LAK gives CrReO<sub>6</sub> (P4/mmm) an average volume per atom of 12.8 Å^3/atom.

optB88-vdW predicts that HfZrTa<sub>6</sub>Ge<sub>4</sub> (Amm2) (remark: doubtful: it includes the strain energy of another functional's geometry) has a formation energy of -0.34 eV atom⁻¹.